Compound, Symmetry, System, Functional, Remark, "Near-Fermi-level density of states (DOS, window half-width ≈ 0.4 eV) [states/eV per atom]"
monoclinic Al7Ni5Pt2, P2/m, -, BEEF-vdW, -, 0.410
tetragonal SnMnFe2N, P4/mmm, "Ga incorporated on the Sn sublattice, 12.5% Ga doping", LDA+SOC, doubtful, 1.189